Simulation summary

compound & space group & functional & result \\
\hline
LiAgF6 & P-31c & DD-RSH-CAM with spin-orbit coupling & calculated excess of the smallest direct bandgap over the fundamental bandgap at the DD-RSH-CAM level 0.08 eV \\
Al7Zn2V3 & No. 123 & r²SCAN & density 4.61 g cm⁻³; formation energy with respect to competing phases 4 meV/atom; cohesive energy per atom 3.79 eV per atom; DOS(EF) 0.30 per eV per atom \\
Zn3Pb8F22 & No. 14 & PET-MAD corrected by r2SCAN, by classical dynamics & activation energy of fluorine self-diffusion in the defect-free crystal from molecular dynamics with a DFT-corrected interatomic potential 0.37 eV; log₁₀ F tracer diffusivity (or upper bound) in the defect-free crystal at 800 K from MD with a DFT-corrected potential -5.55 cm²/s; log₁₀ σ_F (ionic, 800 K, perfect crystal, value or upper limit) -0.24 log₁₀ of S/cm \\
Ni16Dy6Si7 & No. 160 & r²SCAN & ΔHf -0.61 eV per atom \\